Relaxed structures from a DFT study of C on O's site next to Ca on Hf's site in HfO2 (P21/c)

They can include metastable forms and reference structures, such as a clean host or a free molecule. Learned potentials proposed many of the starting structures, and made any amorphous part.

A periodic cell (CCaHf47O95, net moment 2 μB), relaxed in HSE06:
144
Lattice="-4.2463 10.3485 -5.2284 4.2463 10.3485 5.2284 11.134 -5.1742 -5.2284" pbc="T T T"
Ca 7.662 7.77 -9
O 6.149 6.379 -7.837
O 6.691 3.864 -7.738
C 8.936 6.157 -7.716
O 6.549 9.205 -7.685
O 8.529 1.663 -7.07
O 3.37 6.89 -7.04
Hf 5.091 2.789 -6.77
Hf 5.101 7.968 -6.754
Hf -0.028 8.008 -6.73
Hf 7.304 0.212 -6.325
Hf 7.261 5.322 -6.309
Hf 2.21 5.393 -6.321
Hf 2.228 10.574 -6.321
Hf 7.32 10.564 -6.324
O 8.937 -0.932 -6.011
O 3.923 4.284 -6.013
O 8.987 9.329 -6.003
O 3.911 9.465 -6.01
O 8.971 4.161 -5.933
O -1.228 9.536 -5.917
O 10.923 -3.909 -5.418
O 10.917 6.513 -5.371
O 5.775 11.678 -5.354
O 5.739 1.338 -5.339
O 10.886 1.384 -5.34
O 0.643 6.506 -5.338
O 5.748 6.495 -5.293
O 0.637 11.66 -5.327
O 10.895 11.672 -5.349
O 6.235 3.853 -5.114
O 1.147 8.998 -5.108
O 6.234 9.012 -5.099
O 8.181 6.218 -4.646
O 8.066 0.931 -4.456
O 8.107 11.24 -4.462
O 2.953 6.03 -4.424
O 2.98 11.242 -4.447
Hf 9.745 -0.181 -4.151
Hf 9.796 4.973 -4.17
Hf 9.786 10.11 -4.151
Hf 4.654 4.951 -4.122
Hf -0.324 10.067 -4.071
Hf 4.678 10.128 -4.142
Hf 9.83 15.34 -4.122
O -2.122 11.156 -3.789
Hf 6.888 2.391 -3.687
Hf 12.015 2.384 -3.719
Hf 1.796 7.515 -3.686
Hf 6.899 7.545 -3.716
Hf 12.024 7.545 -3.705
Hf 1.828 12.739 -3.708
Hf 6.914 12.72 -3.717
Hf 12.037 12.702 -3.702
O 8.581 -1.7 -3.409
O 3.481 3.442 -3.382
O 8.552 3.571 -3.353
O -1.586 8.574 -3.417
O 3.492 8.638 -3.41
O 8.574 8.686 -3.364
O 3.522 13.834 -3.398
O 8.615 13.83 -3.41
O -1.52 13.87 -3.331
O 10.438 1.324 -2.754
O 5.326 1.268 -2.719
O 0.217 6.408 -2.721
O 5.336 6.427 -2.723
O 10.452 6.44 -2.747
O 0.348 11.598 -2.737
O 5.346 11.607 -2.741
O 10.443 11.584 -2.74
O 5.303 16.801 -2.722
O 5.787 -1.244 -2.489
O 0.687 3.896 -2.532
O 5.785 3.917 -2.489
O 10.932 3.934 -2.509
O 0.706 9.071 -2.482
O 5.807 9.086 -2.492
O 10.91 9.077 -2.51
O 0.778 14.262 -2.461
O 5.836 14.279 -2.509
O 7.688 6.807 -1.887
O 7.66 1.702 -1.837
O 12.784 1.667 -1.845
O 2.54 6.876 -1.824
O 12.779 6.859 -1.843
O 7.653 12.031 -1.836
O 2.585 12.055 -1.814
O 2.519 17.262 -1.803
O 2.477 1.698 -1.722
Hf -0.795 13.193 -1.568
Hf -0.91 2.821 -1.531
Hf 4.212 2.788 -1.498
Hf 9.366 2.824 -1.533
Hf -0.918 7.966 -1.516
Hf 4.244 7.967 -1.53
Hf 9.353 7.97 -1.531
Hf 4.267 13.154 -1.527
Hf 1.255 0.156 -1.161
Hf 1.311 5.386 -1.091
Hf 6.464 5.38 -1.087
Hf 11.603 5.388 -1.09
Hf 1.369 10.579 -1.086
Hf 6.46 10.555 -1.084
Hf 1.366 15.751 -1.077
O 3.029 4.286 -0.783
O 8.157 4.273 -0.755
O 13.3 4.27 -0.779
O 8.141 9.424 -0.757
O 3.057 9.458 -0.797
O 3.079 14.653 -0.796
O 4.916 6.511 -0.124
O 10.029 6.499 -0.121
O 4.903 11.674 -0.124
O 0.1 3.999 -0.032
O 5.364 3.842 0.119
O 10.498 3.843 0.106
O 5.367 9.015 0.124
O 10.462 9.02 0.122
O 0.235 9.06 0.113
O 0.243 14.206 0.108
O 5.384 14.181 0.112
O 0.267 19.37 0.118
O 2.073 6.067 0.778
O 7.233 6.088 0.784
O 12.351 6.069 0.792
O 2.095 11.244 0.783
O 7.205 11.233 0.806
O 2.089 16.389 0.794
Hf 3.79 4.97 1.085
Hf 8.939 4.97 1.088
Hf 3.786 10.127 1.069
Hf 8.913 10.14 1.098
Hf 3.808 15.3 1.085
Hf 6.03 7.541 1.521
Hf 11.141 7.549 1.526
Hf 6.013 12.72 1.534
O 2.602 8.647 1.826
O 2.598 13.826 1.825
O 7.698 8.692 1.88
O 4.465 6.432 2.496
O 4.453 11.588 2.464
O 4.907 9.087 2.723
Hf 3.326 7.954 3.706

A periodic cell (CCaHf47O95, charge -1, net moment 1 μB), relaxed in HSE06:
144
Lattice="-4.2463 10.3485 -5.2284 4.2463 10.3485 5.2284 11.134 -5.1742 -5.2284" pbc="T T T"
Ca 7.762 7.605 -8.905
O 6.091 6.327 -7.862
O 6.663 3.83 -7.771
O 6.582 9.196 -7.677
O 8.521 1.68 -7.059
O 3.38 6.899 -7.03
Hf 5.068 2.766 -6.772
Hf 0.006 7.979 -6.754
Hf 5.137 7.967 -6.758
Hf 7.142 5.267 -6.363
Hf 7.326 0.205 -6.314
Hf 2.219 5.395 -6.318
Hf 2.214 10.561 -6.312
Hf 7.334 10.593 -6.326
C 8.475 6.925 -6.156
O 8.977 -0.919 -6.007
O 3.938 4.3 -6.017
O 9.005 4.267 -6.026
O -1.175 9.446 -6.04
O 3.917 9.465 -6.021
O 9.107 9.597 -6.039
O 10.812 -3.912 -5.415
O 5.754 11.699 -5.357
O 5.747 1.325 -5.343
O 10.893 1.371 -5.345
O 0.648 6.502 -5.342
O 5.744 6.487 -5.252
O 10.997 6.502 -5.323
O 0.645 11.679 -5.335
O 10.913 11.684 -5.335
O 6.213 3.83 -5.077
O 1.144 9.012 -5.118
O 6.229 9.04 -5.102
O 8.312 6.377 -4.812
O 8.082 0.913 -4.443
O 2.94 6.044 -4.413
O -2.164 11.095 -4.407
O 2.962 11.243 -4.443
O 8.066 11.246 -4.421
Hf 9.856 4.951 -4.193
Hf 4.65 10.142 -4.153
Hf 9.8 15.323 -4.165
Hf 9.792 -0.215 -4.144
Hf 4.637 4.959 -4.104
Hf -0.468 10.14 -4.143
Hf 9.782 10.156 -4.142
Hf 6.888 2.368 -3.689
Hf 12.036 2.371 -3.71
Hf 12.056 7.541 -3.691
Hf 1.762 7.552 -3.689
Hf 6.852 7.606 -3.705
Hf 1.771 12.74 -3.691
Hf 6.88 12.731 -3.715
Hf 12.031 12.7 -3.713
O 8.604 -1.719 -3.409
O 3.476 3.455 -3.39
O 8.545 3.6 -3.402
O -1.618 8.589 -3.424
O 3.488 8.642 -3.403
O 8.574 8.688 -3.404
O 3.515 13.812 -3.414
O 8.584 13.816 -3.409
O -1.483 13.818 -3.272
O 10.438 1.32 -2.756
O 10.448 6.43 -2.761
O 5.328 1.254 -2.725
O 0.206 6.418 -2.723
O 5.319 6.436 -2.704
O 0.22 11.616 -2.703
O 5.328 11.589 -2.733
O 10.438 11.589 -2.727
O 5.332 16.774 -2.739
O 5.806 -1.252 -2.505
O 0.698 3.907 -2.517
O 5.782 3.92 -2.483
O 10.921 3.936 -2.529
O 0.68 9.087 -2.485
O 5.814 9.066 -2.502
O 10.91 9.077 -2.502
O 0.849 14.318 -2.497
O 5.818 14.268 -2.501
O 7.708 6.764 -1.975
O 2.519 1.699 -1.805
O 7.656 1.71 -1.837
O 12.753 1.74 -1.824
O 2.517 6.883 -1.804
O 12.758 6.88 -1.822
O 2.553 12.049 -1.826
O 7.627 12.039 -1.822
O 2.545 17.22 -1.836
Hf 9.359 7.965 -1.556
Hf -0.885 2.8 -1.502
Hf 4.216 2.797 -1.504
Hf 9.356 2.826 -1.547
Hf -0.917 7.977 -1.537
Hf 4.216 7.962 -1.513
Hf 4.25 13.154 -1.528
Hf -0.812 13.223 -1.448
Hf 1.309 5.37 -1.071
Hf 6.452 5.385 -1.087
Hf 11.584 5.392 -1.098
Hf 6.451 10.548 -1.082
Hf 1.366 10.572 -1.098
Hf 1.37 15.756 -1.084
Hf 1.337 0.218 -1.032
O 3.033 4.278 -0.761
O 8.149 4.275 -0.776
O 13.268 4.272 -0.803
O 8.145 9.418 -0.79
O 3.064 9.468 -0.79
O 3.078 14.639 -0.785
O 4.904 6.514 -0.108
O 10.005 6.506 -0.139
O 4.899 11.674 -0.121
O 0.154 3.937 0.023
O 5.366 3.846 0.114
O 10.479 3.85 0.096
O 0.234 9.041 0.114
O 5.374 9.019 0.117
O 10.472 9.014 0.114
O 0.259 14.209 0.134
O 5.387 14.182 0.111
O 0.226 19.343 0.106
O 2.068 6.035 0.816
O 12.307 6.043 0.791
O 7.231 6.094 0.755
O 2.125 11.236 0.801
O 7.212 11.224 0.785
O 2.103 16.391 0.797
Hf 3.793 4.938 1.126
Hf 8.918 4.963 1.077
Hf 3.811 10.137 1.104
Hf 8.915 10.121 1.088
Hf 3.815 15.296 1.093
Hf 11.15 7.546 1.524
Hf 6.017 7.552 1.532
Hf 6.014 12.708 1.535
O 2.615 8.645 1.812
O 7.735 8.641 1.821
O 2.615 13.825 1.834
O 4.445 6.445 2.51
O 4.458 11.612 2.487
O 4.93 9.092 2.736
Hf 3.356 7.98 3.702

A periodic cell (CCaHf47O95, charge -3, net moment 1 μB), relaxed in HSE06:
144
Lattice="-4.2463 10.3485 -5.2284 4.2463 10.3485 5.2284 11.134 -5.1742 -5.2284" pbc="T T T"
Hf 7.793 7.542 -8.926
O 6.279 6.597 -7.852
O 6.691 9.151 -7.735
C 6.82 3.864 -7.641
O 8.56 1.67 -7.063
O 8.609 6.872 -7.061
O 3.394 6.894 -7.037
Hf 5.123 2.83 -6.78
Hf -0.013 7.984 -6.755
Hf 5.131 7.975 -6.758
Hf 7.338 0.222 -6.335
Hf 2.222 5.391 -6.313
Hf 7.33 5.441 -6.321
Hf 2.212 10.569 -6.312
Hf 7.348 10.573 -6.322
O -1.148 9.514 -6.059
O 9.057 -0.885 -6.021
O 3.901 4.294 -5.99
O 9.098 4.312 -6.007
O 3.921 9.491 -6.024
O 9.054 9.454 -6.034
O 5.757 11.664 -5.361
O 5.777 1.317 -5.334
O 10.898 1.355 -5.347
O 0.639 6.509 -5.344
O 5.732 6.516 -5.291
O 10.911 6.511 -5.333
O 0.653 11.688 -5.34
O 10.858 11.652 -5.35
O 1.138 9.014 -5.111
O 6.245 9.007 -5.121
O 6.226 3.852 -5.03
O 8.09 0.899 -4.444
O 2.939 6.05 -4.417
O 8.099 6.065 -4.374
O -2.136 11.218 -4.427
O 2.949 11.22 -4.416
O 8.067 11.184 -4.433
Hf 4.674 10.135 -4.152
Hf 9.797 -0.204 -4.136
Hf 4.67 4.954 -4.13
Hf 9.799 4.954 -4.136
Hf -0.451 10.123 -4.144
Hf 9.802 10.122 -4.138
Ca 9.807 15.366 -4.122
Hf 6.888 2.375 -3.705
Hf 12.029 2.381 -3.705
Hf 1.766 7.546 -3.697
Hf 6.891 7.539 -3.692
Hf 12.035 7.539 -3.691
Hf 1.775 12.724 -3.693
Hf 6.92 12.712 -3.68
Hf 11.985 12.77 -3.73
O -1.547 8.562 -3.475
O 8.601 -1.679 -3.397
O 3.478 3.464 -3.399
O 8.598 3.471 -3.403
O 3.494 8.628 -3.421
O 8.609 8.63 -3.405
O 8.54 13.727 -3.364
O -1.619 13.825 -3.414
O 3.491 13.8 -3.422
O 5.317 1.269 -2.73
O 10.439 1.281 -2.738
O 0.221 6.41 -2.727
O 5.313 6.427 -2.707
O 10.467 6.423 -2.721
O 10.445 11.51 -2.721
O 0.218 11.597 -2.728
O 5.28 11.59 -2.726
O 5.32 16.785 -2.722
O 5.782 -1.227 -2.492
O 0.687 3.91 -2.49
O 5.787 3.919 -2.464
O 10.911 3.904 -2.517
O 10.947 9.047 -2.494
O 0.698 9.092 -2.49
O 5.803 9.089 -2.511
O 0.693 14.269 -2.494
O 5.788 14.275 -2.496
O 2.523 1.712 -1.823
O 7.635 1.712 -1.811
O 12.776 1.689 -1.837
O 2.517 6.895 -1.805
O 7.612 6.896 -1.794
O 12.795 6.888 -1.83
O 7.599 12.002 -1.809
O 2.507 12.075 -1.799
O 2.51 17.256 -1.803
Hf -0.878 2.808 -1.52
Hf 4.221 2.8 -1.519
Hf 9.361 2.804 -1.528
Hf -0.919 7.983 -1.542
Hf 4.233 7.974 -1.533
Hf 9.354 7.966 -1.521
Hf 4.239 13.146 -1.533
Hf -0.876 13.154 -1.525
Hf 1.32 0.201 -1.078
Hf 1.324 5.392 -1.08
Hf 6.45 5.385 -1.074
Hf 11.615 5.387 -1.075
Hf 1.33 10.559 -1.082
Hf 6.45 10.554 -1.092
Hf 1.335 15.747 -1.07
O 13.259 4.264 -0.943
O 3.049 4.307 -0.798
O 8.151 4.288 -0.796
O 3.067 9.494 -0.827
O 8.168 9.459 -0.789
O 3.063 14.654 -0.825
O -0.119 1.433 -0.158
O 4.878 6.506 -0.11
O 9.894 6.508 -0.127
O 4.887 11.675 -0.115
O 0.363 19.293 -0.029
O 5.352 3.844 0.131
O 10.465 3.835 0.103
O 0.245 3.898 0.132
O 0.269 9.028 0.119
O 5.363 8.998 0.095
O 10.489 9.018 0.11
O 0.247 14.186 0.119
O 5.362 14.183 0.115
O 12.188 6.119 0.734
O 2.076 6.049 0.794
O 7.176 6.023 0.823
O 2.081 11.207 0.804
O 7.193 11.21 0.809
O 2.079 16.345 0.79
Hf 3.793 4.968 1.095
Hf 8.927 4.965 1.08
Hf 3.8 10.127 1.077
Hf 8.921 10.141 1.079
Hf 3.784 15.309 1.078
Hf 6.016 7.548 1.528
Hf 11.131 7.552 1.521
Hf 6.017 12.713 1.532
O 2.642 8.596 1.755
O 7.744 8.62 1.801
O 2.63 13.794 1.795
O 4.461 6.425 2.498
O 4.45 11.598 2.482
O 4.937 9.106 2.668
Hf 3.36 8.002 3.701

A periodic cell (CCaHf47O95, net moment 2 μB), relaxed in DD-r2SCAN (22% exact exchange):
144
Lattice="-4.2408 10.328 -5.2028 4.2408 10.328 5.2028 11.0645 -5.164 -5.2028" pbc="T T T"
Ca 7.596 7.751 -8.961
O 6.09 6.367 -7.795
O 6.635 3.858 -7.702
C 8.861 6.114 -7.715
O 6.499 9.189 -7.65
O 8.452 1.677 -7.022
O 3.319 6.896 -6.987
Hf 5.044 2.781 -6.735
Hf -0.046 7.987 -6.697
Hf 5.056 7.951 -6.72
Hf 7.245 0.211 -6.294
Hf 7.204 5.307 -6.279
Hf 2.178 5.38 -6.29
Hf 2.196 10.55 -6.291
Hf 7.261 10.541 -6.293
O 8.886 -0.911 -5.998
O 3.896 4.295 -5.998
O 8.93 9.316 -5.988
O 3.886 9.465 -5.996
O 8.914 4.163 -5.912
O -1.228 9.526 -5.906
O 10.833 -3.899 -5.385
O 5.686 1.339 -5.308
O 10.808 1.382 -5.309
O 0.617 6.497 -5.306
O 5.696 6.483 -5.263
O 10.838 6.5 -5.346
O 0.614 11.64 -5.299
O 10.817 11.649 -5.318
O 5.722 11.656 -5.322
O 6.191 3.845 -5.09
O 1.131 8.98 -5.088
O 6.192 8.992 -5.078
O 8.121 6.203 -4.62
O 8 0.914 -4.417
O 2.907 5.999 -4.382
O 2.936 11.199 -4.406
O 8.04 11.202 -4.426
Hf 9.688 -0.178 -4.13
Hf 4.617 4.945 -4.099
Hf 9.736 4.965 -4.15
Hf -0.337 10.054 -4.057
Hf 4.642 10.111 -4.12
Hf 9.726 10.093 -4.13
Hf 9.765 15.313 -4.101
O -2.139 11.121 -3.825
Hf 6.839 2.39 -3.668
Hf 11.943 2.382 -3.7
Hf 1.772 7.506 -3.668
Hf 6.85 7.534 -3.697
Hf 11.951 7.533 -3.688
Hf 1.806 12.717 -3.692
Hf 6.864 12.698 -3.698
Hf 11.963 12.68 -3.683
O 8.542 -1.715 -3.408
O 3.464 3.417 -3.381
O -1.582 8.547 -3.414
O 3.477 8.602 -3.41
O 8.53 8.657 -3.358
O 3.507 13.787 -3.398
O 8.57 13.785 -3.408
O 8.505 3.555 -3.346
O -1.51 13.817 -3.334
O 5.284 1.265 -2.701
O 10.37 1.321 -2.735
O 0.198 6.396 -2.703
O 5.293 6.413 -2.703
O 10.384 6.426 -2.731
O 0.331 11.577 -2.722
O 5.302 11.582 -2.721
O 10.374 11.56 -2.722
O 5.262 16.766 -2.703
O 5.758 -1.239 -2.482
O 0.68 3.894 -2.523
O 5.752 3.913 -2.479
O 10.875 3.927 -2.501
O 0.697 9.058 -2.475
O 5.775 9.07 -2.482
O 10.854 9.061 -2.504
O 0.768 14.238 -2.454
O 5.804 14.254 -2.5
O 7.632 6.808 -1.863
O 7.602 1.718 -1.809
O 12.704 1.68 -1.82
O 2.503 6.887 -1.796
O 12.694 6.865 -1.817
O 7.593 12.025 -1.81
O 2.549 12.054 -1.785
O 2.485 17.247 -1.776
O 2.447 1.713 -1.697
Hf -0.792 13.161 -1.565
Hf -0.911 2.812 -1.523
Hf 4.187 2.781 -1.489
Hf 9.314 2.817 -1.522
Hf -0.918 7.948 -1.51
Hf 4.218 7.949 -1.519
Hf 9.303 7.953 -1.523
Hf 4.241 13.126 -1.517
Hf 1.247 0.161 -1.14
Hf 1.299 5.374 -1.087
Hf 6.424 5.367 -1.079
Hf 11.538 5.375 -1.085
Hf 6.42 10.531 -1.077
Hf 1.357 10.554 -1.082
Hf 1.353 15.718 -1.072
O 3.026 4.301 -0.798
O 8.123 4.283 -0.762
O 13.24 4.278 -0.791
O 8.108 9.423 -0.767
O 3.054 9.462 -0.808
O 3.074 14.646 -0.81
O 4.882 6.501 -0.116
O 9.97 6.489 -0.116
O 4.869 11.653 -0.115
O 0.104 3.989 -0.034
O 5.342 3.833 0.116
O 10.45 3.834 0.102
O 0.238 9.04 0.107
O 5.344 8.996 0.122
O 10.416 9.001 0.117
O 0.245 14.175 0.099
O 5.361 14.151 0.107
O 0.266 19.329 0.117
O 2.049 6.035 0.792
O 12.274 6.038 0.806
O 7.183 6.058 0.8
O 2.069 11.2 0.798
O 7.156 11.193 0.82
O 2.065 16.338 0.807
Hf 3.773 4.964 1.081
Hf 8.897 4.964 1.084
Hf 3.771 10.113 1.07
Hf 8.872 10.123 1.094
Hf 3.792 15.274 1.081
Hf 5.999 7.532 1.517
Hf 11.086 7.539 1.519
Hf 5.984 12.698 1.528
O 2.608 8.611 1.801
O 2.602 13.779 1.797
O 7.678 8.654 1.854
O 4.442 6.418 2.49
O 4.431 11.567 2.462
O 4.897 9.076 2.711
Hf 3.322 7.939 3.689

A periodic cell (CCaHf47O95, charge -1, net moment 1 μB), relaxed in DD-r2SCAN (22% exact exchange):
144
Lattice="-4.2408 10.328 -5.2028 4.2408 10.328 5.2028 11.0645 -5.164 -5.2028" pbc="T T T"
Ca 7.695 7.591 -8.865
O 6.034 6.315 -7.82
O 6.612 3.827 -7.737
O 6.534 9.18 -7.641
O 8.444 1.701 -7.006
O 3.33 6.905 -6.978
Hf 5.025 2.76 -6.737
Hf 5.093 7.95 -6.723
Hf -0.013 7.963 -6.718
Hf 7.269 0.205 -6.282
Hf 7.094 5.257 -6.334
Hf 2.188 5.383 -6.286
Hf 2.183 10.538 -6.28
Hf 7.28 10.57 -6.294
C 8.399 6.934 -6.108
O 8.93 -0.893 -5.996
O 3.914 4.312 -6.003
O 8.957 4.281 -6.019
O -1.17 9.457 -6.03
O 3.892 9.466 -6.005
O 9.062 9.6 -6.03
O 10.738 -3.899 -5.381
O 5.695 1.326 -5.309
O 10.817 1.371 -5.313
O 0.623 6.493 -5.309
O 10.923 6.492 -5.294
O 0.62 11.66 -5.302
O 5.703 11.678 -5.324
O 10.838 11.665 -5.302
O 5.695 6.477 -5.224
O 6.174 3.823 -5.057
O 1.128 8.993 -5.095
O 6.189 9.022 -5.079
O 8.246 6.35 -4.77
O 8.016 0.896 -4.403
O 2.898 6.013 -4.372
O -2.186 11.047 -4.361
O 2.92 11.202 -4.4
O 8 11.204 -4.382
Hf 9.797 4.948 -4.172
Hf 9.734 -0.209 -4.122
Hf 4.603 4.953 -4.082
Hf -0.476 10.126 -4.119
Hf 4.618 10.126 -4.129
Hf 9.725 10.14 -4.122
Hf 9.741 15.297 -4.142
Hf 6.84 2.368 -3.67
Hf 11.965 2.371 -3.691
Hf 1.741 7.543 -3.67
Hf 11.985 7.532 -3.673
Hf 6.809 7.593 -3.688
Hf 1.751 12.719 -3.672
Hf 6.834 12.709 -3.696
Hf 11.961 12.681 -3.695
O 8.565 -1.732 -3.408
O 3.465 3.428 -3.39
O 8.501 3.583 -3.399
O -1.601 8.547 -3.429
O 3.475 8.605 -3.402
O 8.535 8.657 -3.401
O 3.5 13.767 -3.411
O 8.545 13.771 -3.409
O -1.472 13.769 -3.274
O 5.286 1.252 -2.704
O 10.372 1.317 -2.737
O 0.192 6.405 -2.703
O 5.28 6.423 -2.686
O 10.383 6.417 -2.742
O 0.206 11.593 -2.684
O 5.287 11.567 -2.713
O 10.372 11.566 -2.707
O 5.291 16.741 -2.718
O 5.777 -1.246 -2.496
O 0.694 3.904 -2.508
O 5.752 3.917 -2.473
O 10.866 3.931 -2.521
O 0.676 9.074 -2.477
O 5.783 9.054 -2.491
O 10.857 9.063 -2.494
O 5.788 14.244 -2.493
O 0.839 14.294 -2.487
O 7.654 6.769 -1.947
O 2.485 1.72 -1.773
O 7.6 1.726 -1.811
O 12.67 1.76 -1.795
O 2.484 6.894 -1.774
O 12.675 6.89 -1.793
O 2.52 12.05 -1.795
O 7.57 12.037 -1.793
O 2.51 17.212 -1.802
Hf -0.884 2.793 -1.493
Hf 4.193 2.79 -1.494
Hf 9.308 2.819 -1.536
Hf 4.194 7.946 -1.503
Hf 9.311 7.95 -1.547
Hf -0.913 7.958 -1.53
Hf 4.227 13.127 -1.518
Hf -0.81 13.193 -1.443
Hf 1.3 5.358 -1.065
Hf 6.415 5.372 -1.078
Hf 11.522 5.381 -1.093
Hf 1.355 10.549 -1.092
Hf 6.413 10.526 -1.076
Hf 1.358 15.724 -1.076
Hf 1.325 0.216 -1.026
O 3.032 4.294 -0.775
O 8.119 4.285 -0.783
O 13.214 4.285 -0.816
O 8.115 9.419 -0.8
O 3.064 9.474 -0.804
O 3.076 14.634 -0.798
O 4.872 6.504 -0.1
O 9.949 6.497 -0.131
O 4.868 11.654 -0.113
O 0.158 3.929 0.022
O 5.346 3.837 0.112
O 10.434 3.842 0.092
O 0.239 9.022 0.108
O 5.354 8.999 0.115
O 10.428 8.997 0.11
O 0.264 14.18 0.129
O 5.367 14.153 0.107
O 0.229 19.304 0.102
O 2.045 6.004 0.833
O 12.235 6.013 0.806
O 7.184 6.064 0.774
O 2.1 11.191 0.819
O 7.164 11.183 0.803
O 2.078 16.336 0.816
Hf 3.778 4.932 1.123
Hf 8.88 4.958 1.075
Hf 3.798 10.121 1.101
Hf 8.875 10.106 1.086
Hf 3.801 15.271 1.09
Hf 5.99 7.542 1.528
Hf 11.098 7.536 1.517
Hf 5.987 12.688 1.529
O 2.623 8.606 1.784
O 7.716 8.605 1.798
O 2.624 13.776 1.806
O 4.424 6.431 2.505
O 4.438 11.589 2.482
O 4.919 9.079 2.721
Hf 3.351 7.962 3.686

A periodic cell (CCaHf47O95, charge -3, net moment 1 μB), relaxed in DD-r2SCAN (22% exact exchange):
144
Lattice="-4.2408 10.328 -5.2028 4.2408 10.328 5.2028 11.0645 -5.164 -5.2028" pbc="T T T"
Hf 7.728 7.532 -8.883
O 6.222 6.583 -7.813
O 6.647 9.134 -7.704
C 6.772 3.862 -7.61
O 8.49 1.685 -7.011
O 3.343 6.904 -6.982
O 8.534 6.881 -7.007
Hf 5.084 2.822 -6.751
Hf -0.029 7.966 -6.722
Hf 5.088 7.957 -6.726
Hf 7.285 0.219 -6.305
Hf 2.193 5.378 -6.283
Hf 7.277 5.427 -6.289
Hf 2.183 10.546 -6.283
Hf 7.294 10.549 -6.291
O 9.014 -0.862 -6.011
O 3.88 4.305 -5.981
O 9.054 4.324 -5.994
O -1.144 9.516 -6.048
O 3.902 9.496 -6.015
O 9.012 9.46 -6.025
O 5.73 1.32 -5.305
O 10.826 1.354 -5.315
O 0.616 6.5 -5.313
O 5.685 6.506 -5.262
O 10.839 6.5 -5.302
O 5.709 11.644 -5.329
O 10.787 11.632 -5.319
O 0.63 11.668 -5.309
O 1.126 8.994 -5.092
O 6.208 8.988 -5.102
O 6.191 3.844 -5.014
O 8.025 0.876 -4.404
O 2.899 6.017 -4.376
O 7.998 11.136 -4.39
O -2.149 11.178 -4.39
O 2.908 11.175 -4.375
O 8.033 6.03 -4.331
Hf 9.742 -0.2 -4.116
Hf 4.639 4.947 -4.111
Hf 9.744 4.948 -4.115
Hf -0.457 10.108 -4.124
Hf 4.643 10.118 -4.132
Hf 9.746 10.107 -4.118
Ca 9.753 15.338 -4.103
Hf 6.845 2.375 -3.688
Hf 11.962 2.38 -3.687
Hf 1.747 7.535 -3.68
Hf 6.847 7.528 -3.675
Hf 11.967 7.529 -3.674
Hf 1.757 12.703 -3.677
Hf 6.874 12.691 -3.665
Hf 11.923 12.745 -3.715
O -1.531 8.526 -3.477
O 8.566 -1.698 -3.401
O 3.469 3.435 -3.402
O 8.565 3.443 -3.406
O 3.485 8.589 -3.424
O 8.575 8.591 -3.41
O 8.513 13.669 -3.378
O -1.601 13.775 -3.418
O 3.483 13.752 -3.426
O 5.28 1.265 -2.712
O 10.377 1.276 -2.719
O 0.209 6.397 -2.709
O 5.276 6.412 -2.69
O 10.404 6.41 -2.703
O 10.383 11.488 -2.702
O 0.206 11.573 -2.71
O 5.241 11.565 -2.708
O 5.28 16.751 -2.703
O 5.756 -1.222 -2.486
O 0.686 3.906 -2.485
O 5.761 3.914 -2.46
O 10.861 3.9 -2.509
O 10.895 9.035 -2.489
O 0.696 9.078 -2.484
O 5.776 9.074 -2.505
O 0.693 14.245 -2.489
O 5.762 14.249 -2.491
O 2.494 1.731 -1.797
O 7.58 1.732 -1.783
O 12.696 1.712 -1.806
O 2.486 6.906 -1.776
O 7.556 6.907 -1.766
O 12.711 6.903 -1.799
O 7.538 12.011 -1.779
O 2.477 12.075 -1.771
O 2.48 17.244 -1.776
Hf -0.873 2.8 -1.513
Hf 4.2 2.792 -1.513
Hf 9.315 2.797 -1.52
Hf 9.308 7.949 -1.516
Hf -0.913 7.965 -1.534
Hf 4.212 7.957 -1.524
Hf -0.871 13.125 -1.518
Hf 4.218 13.118 -1.526
Hf 1.311 0.2 -1.074
Hf 1.316 5.38 -1.076
Hf 6.417 5.373 -1.07
Hf 11.557 5.374 -1.07
Hf 1.323 10.536 -1.078
Hf 6.416 10.533 -1.089
Hf 1.327 15.713 -1.067
O 13.219 4.288 -0.968
O 3.051 4.322 -0.815
O 8.127 4.303 -0.813
O 3.069 9.5 -0.843
O 8.144 9.466 -0.807
O 3.066 14.649 -0.842
O -0.122 1.433 -0.153
O 4.851 6.497 -0.105
O 9.842 6.503 -0.122
O 4.859 11.655 -0.109
O 0.369 19.253 -0.032
O 5.336 3.835 0.124
O 10.422 3.826 0.096
O 0.253 3.889 0.125
O 0.278 9.007 0.112
O 5.347 8.98 0.089
O 10.447 8.999 0.103
O 0.255 14.156 0.111
O 5.346 14.154 0.108
O 2.055 6.014 0.811
O 7.132 5.991 0.837
O 12.11 6.074 0.756
O 2.06 11.162 0.821
O 7.148 11.167 0.823
O 2.058 16.289 0.806
Hf 3.782 4.962 1.09
Hf 8.891 4.96 1.074
Hf 3.789 10.11 1.073
Hf 8.885 10.125 1.073
Hf 3.775 15.283 1.073
Hf 5.993 7.537 1.519
Hf 11.082 7.539 1.512
Hf 5.993 12.692 1.523
O 2.655 8.554 1.724
O 7.729 8.583 1.772
O 2.642 13.743 1.765
O 4.443 6.411 2.491
O 4.432 11.574 2.475
O 4.931 9.091 2.65
Hf 3.36 7.984 3.682
